Calculated properties

crystal & symmetry & method & result \\
\hline
NiMgO$_3$ & R$\bar{3}$ & r2SCAN+U & ρ 4.68 g/cc \\
BiPd$_2$Dy$_5$ & I4/mcm & DFT-r2SCAN & ρ 9.93 g/cc; decomposition energy ΔE$_d$ (compound minus competing phases) 5 meV atom⁻¹; density of states at the Fermi energy 0.69 per eV per atom \\
La$_2$As & I4/mmm & DFT-PBE & ρ 6.74 g/cc; decomposition energy ΔE$_d$ (compound minus competing phases) 61 meV atom⁻¹; atomization energy per atom 4.80 eV atom⁻¹; density of states at the Fermi energy 1.36 per eV per atom \\
GaTlF$_6$ & R$\bar{3}$ & DFT-r2SCAN & ρ 6.05 g/cc; decomposition energy ΔE$_d$ (compound minus competing phases) 14 meV atom⁻¹; atomization energy per atom 3.71 eV atom⁻¹ \\